[RPBE//rev-vdW-DF2] CH2CH(ads) → CH2C(ads) + H(ads) on Si-terminated NiSi2(111): reaction barrier measured from the adsorbed reactant = 1.69 eV
[r2SCAN+rVV10] polar orthorhombic (Pca21) Hf0.5Zr0.5O2 with W on 12.5% of the cation sites and compensating vacancies on 6.25% of the cation sites, stress-free, one quasi-random Zr14Hf12W4O64 cell, single domain, axis 1 the long one and 3 along the polarization as counted from fluorite (remark: not checked against measurements; the polar phase is strongly distorted): elastic stiffness C11 = 225 GPa, elastic stiffness C22 = 305 GPa, elastic stiffness C33 = 299 GPa, elastic stiffness C23 = 118 GPa, elastic stiffness C13 = 67 GPa, elastic stiffness C12 = 113 GPa